Calculated properties

1. clean (100) surface of silicon with p(2×2) ordering of buckled dimers, Sn atom (bonded to 4 N) of intact adsorbed Sn(NMe2)4, surface coverage 0.85 nm⁻²: r²SCAN ΔSCF on r²SCAN+rVV10 geometries (remark: its lab check passed, but had no case like this; its calibration, in a metal, may not carry over; at best metastable, as a reacted form is lower; less sure, as electrons probably drifted into a level that the hole pulls down) binding energy Eb of the tin 3d5/2 level with respect to the vacuum level of the surface without adsorbates (calibrated to one measured line) 491.49 eV
2. bare rutile SnO2(110), surface Sn atom (bonded to 5 O, and to Cl of the adsorbate; 1.5 Å below the adsorbate-free surface's top heavy atom; one of 2 alike) beside the adsorbed product of the step HfCl4 → HfCl3* + Cl*, coverage 0.78 per nm²: r²SCAN ΔSCF on r²SCAN+rVV10 geometries (remark: its lab check passed, but had no case like this; its calibration, in a metal, may not carry over; the product may have lower forms) binding energy Eb of the tin 3d5/2 level with respect to the vacuum level of the surface without adsorbates (calibrated to one measured line) 493.51 eV
3. amorphous SiO2 surface with Si-CH3 species at an areal density of 4.1 nm⁻², Sn atom (in a molecule with no bond to the surface; bonded to 4 N) of intact adsorbed Sn(NMe2)4, surface coverage 0.69 nm⁻²: PBEsol ΔSCF on r²SCAN+rVV10 geometries (remark: its lab check passed, but had no case like this; one small patch, and a learned potential made the glass; its calibration, in a metal, may not carry over) binding energy Eb of the tin 3d5/2 level with respect to the vacuum level of the surface without adsorbates (calibrated to one measured line) 490.71 eV